[SevenNet-l3i5 (machine-learned potential)] Sc4CS3 (space group I4/mmm), (100) surface, 5.0 Å film: surface energy = 0.49 J/m^2
[DFT (PBEsol)] CdI2-type palladium ditelluride, substitutional Se on the Te site (SeTe), 1 of 36 replaced: substitutional energy = 0.12 eV
[DFT (PBEsol)] CrCu8(001) (space group No. 139), 3.6 Å slab: work function φ = 4.68 eV
[r2SCAN meta-GGA] YRh2Zn4(100) (space group No. 136), 3.7 Å slab: average DOS within approximately ±0.2 eV of the Fermi level = 0.358 states/eV per atom